DFT results

| Compound | Space group | Functional | Result |
|---|---|---|---|
| CsHgBrCl2 | P4/mmm | r2SCAN meta-GGA | theoretical band gap E_g 0.00 eV |
| Sn3LiSe4 | I4/mmm | r2SCAN+rVV10 | total magnetic moment per atom 0.00 Bohr magnetons per atom |
| SrS3 | Aea2 | r2SCAN meta-GGA | V/N 25.2 A^3/atom |
| Sc6La17SrO36 | P1 | HSE06 hybrid DFT | theoretical band gap E_g 1.30 eV |